DFT results

HfZrNbNiSi4 (Pm), 1 + 1 superlattice by PET-OMat-S (machine-learned potential) -> elastic Debye temperature 397.4 K